DFT results

Crystal & Space group & Functional & Mixing energy relative to TaP$_2$ and TaAs$_2$ in the C2/m structure [meV/atom] \\
\hline
Ta$_4$As$_5$P$_3$ & No. 1 & GAM & 32.45 \\